Calculated properties

Si, defect pair of a Bi substitutional and a C substitutional, spin state with total moment 0 μB for defect charge +1 and 1 μB for defect charge 0 by DFT-r2SCAN (remark: such energies were too low in their lab check) → Eem for electron capture at q = +1 (vertical, if radiative) 0.16 eV, vertical electron photoionization energy of the defect in charge state 0 0.57 eV, vertical emission energy for radiative capture of a hole by the defect in charge state 0 0.20 eV, vertical optical transition energy for hole ionization at q = +1 0.61 eV
4H-SiC, defect pair of Cl at the C position and a H interstitial, at the k site of C, total magnetic moment 0 μ_B for q = +2 and 1 μ_B for q = +1 by DFT-r2SCAN (remark: depends on the cell's size; such energies were too low in their lab check) → Eem for electron capture at q = +2 (vertical, if radiative) 0.44 eV, vertical electron photoionization energy of the defect in charge state +1 1.48 eV, vertical emission energy for radiative capture of a hole by the defect in charge state +1 1.13 eV, vertical optical transition energy for hole ionization at q = +2 2.17 eV
baddeleyite-type HfO₂, defect pair of Al at the Hf position and Al at the Hf position, spin state with total moment 2 μB for defect charge +2 and 1 μB for defect charge +1 by HISS (remark: the same atoms are lower as another defect; such values missed their lab check) → Eem for electron capture at q = +2 (vertical, if radiative) 3.99 eV
baddeleyite (ZrO₂), Tc at the Zr position, spin state with total moment 3 μB for defect charge 0 and 2 μB for defect charge -1 by HISS (remark: such values missed their lab check) → Eem for electron capture at q = 0 (vertical, if radiative) 0.87 eV, vertical electron photoionization energy of the defect in charge state -1 2.72 eV
cubic Cu₂O (Pn3̄m), Zn at the Cu position, spin state with total moment 0 μB for defect charge +1 and 1 μB for defect charge 0 by DD-r2SCAN (remark: such values missed their lab check) → Eem for electron capture at q = +1 (vertical, if radiative) 0.52 eV, vertical electron photoionization energy of the defect in charge state 0 1.14 eV, vertical emission energy for radiative capture of a hole by the defect in charge state 0 1.01 eV, vertical optical transition energy for hole ionization at q = +1 1.63 eV
alpha-Al2O3 (R-3c), As on O's site, net spin 1 μB at charge +2 and 0 μB at charge +1 by HISS (remark: one charge is never the lowest (negative U); such values missed their lab check) → Eem for electron capture at q = +2 (vertical, if radiative) 4.29 eV, vertical electron photoionization energy of the defect in charge state +1 7.30 eV, vertical emission energy for radiative capture of a hole by the defect in charge state +1 2.15 eV, vertical optical transition energy for hole ionization at q = +2 5.15 eV
GaP, Ni at the Ga position, spin state with total moment 3 μB for defect charge 0 and 2 μB for defect charge -1 by DFT-r2SCAN (remark: such energies were too low in their lab check) → Eem for electron capture at q = 0 (vertical, if radiative) 1.25 eV, vertical electron photoionization energy of the defect in charge state -1 1.54 eV, vertical emission energy for radiative capture of a hole by the defect in charge state -1 0.30 eV, vertical optical transition energy for hole ionization at q = 0 0.60 eV
AlN, defect pair of Zn at the Al position and a vacant N site, spin state with total moment 0 μB for defect charge +2 and 1 μB for defect charge +1 by DD-r2SCAN (remark: such values missed their lab check) → Eem for electron capture at q = +2 (vertical, if radiative) 3.55 eV, vertical electron photoionization energy of the defect in charge state +1 6.00 eV, vertical emission energy for radiative capture of a hole by the defect in charge state +1 0.65 eV, vertical optical transition energy for hole ionization at q = +2 3.10 eV
InGaZnO4 (P2/m), Si on Ga's site next to interstitial F, with its cations ordered, net spin 2 μB at charge +2 and 1 μB at charge +1 by HISS (remark: the same atoms are lower as another defect; the pair isn't bound at some charges; such values missed their lab check) → Eem for electron capture at q = +2 (vertical, if radiative) 1.94 eV, vertical optical transition energy for hole ionization at q = +2 2.10 eV
zinc-blende ZnS (F-43m), P on S's site, net spin 0 μB at charge +3 and 1 μB at charge +2 by DD-r2SCAN (remark: it has rearranged away from the named sites; one charge is never the lowest (negative U); such values missed their lab check) → Eem for electron capture at q = +3 (vertical, if radiative) 1.35 eV, vertical optical transition energy for hole ionization at q = +3 2.59 eV
alpha-quartz SiO₂, defect pair of C at the O position and a Cu interstitial, spin state with total moment 2 μB for defect charge +1 and 1 μB for defect charge 0 by HISS (remark: the spin is unsure; such values missed their lab check) → Eem for electron capture at q = +1 (vertical, if radiative) 3.73 eV, vertical electron photoionization energy of the defect in charge state 0 6.28 eV, vertical emission energy for radiative capture of a hole by the defect in charge state 0 2.69 eV, vertical optical transition energy for hole ionization at q = +1 5.24 eV
rutile (TiO₂), Re at the Ti position, total spin moment of 2 μB in the +1 charge state and 3 μB in the 0 charge state, with a metastable structure in the +1 charge state by DD-r2SCAN (remark: depends on the cell's size; the host also self-traps holes; such values missed their lab check) → vertical emission energy for radiative capture of a hole by the defect in charge state 0 1.50 eV, vertical optical transition energy for hole ionization at q = +1 3.09 eV
β-Si₃N₄, defect pair of Al at the Si position and C at the Si position, spin state with total moment 2 μB for defect charge +1 and 1 μB for defect charge 0 by DFT-r2SCAN (remark: the same atoms are lower as another defect; one charge would lose its carrier to a band; such energies were too low in their lab check) → Eem for electron capture at q = +1 (vertical, if radiative) 4.56 eV, vertical optical transition energy for hole ionization at q = +1 0.43 eV
wurtzite GaN (P63mc), Li on Ga's site next to Mg on Ga's site, net spin 2 μB at charge -1 and 1 μB at charge -2 by HISS (remark: the pair isn't bound at some charges; such values missed their lab check) → Eem for electron capture at q = -1 (vertical, if radiative) 1.75 eV, vertical electron photoionization energy of the defect in charge state -2 3.44 eV, vertical emission energy for radiative capture of a hole by the defect in charge state -2 0.62 eV, vertical optical transition energy for hole ionization at q = -1 2.31 eV
GaSb, vacant Ga site, spin state with total moment 2 μB for defect charge -1 and 1 μB for defect charge -2 by DD-r2SCAN (remark: the spin is unsure; depends on the cell's size; such values missed their lab check) → Eem for electron capture at q = -1 (vertical, if radiative) 0.33 eV, vertical electron photoionization energy of the defect in charge state -2 0.44 eV, vertical emission energy for radiative capture of a hole by the defect in charge state -2 0.27 eV, vertical optical transition energy for hole ionization at q = -1 0.38 eV
cubic BN (F4̄3m), Mg at the B position, spin state with total moment 1 μB for defect charge 0 and 0 μB for defect charge -1 by HISS (remark: such values missed their lab check) → Eem for electron capture at q = 0 (vertical, if radiative) 5.15 eV, vertical optical transition energy for hole ionization at q = 0 1.51 eV